Simulation summary

[HSE06 hybrid DFT] zinc telluride ZnTe, tellurium-site antimony (SbTe): distance from the Sb atom to its nearest neighbour, Zn (charge 0) = 2.56 Å, displacement of the Sb atom from the lattice site (charge 0) = 0.05 Å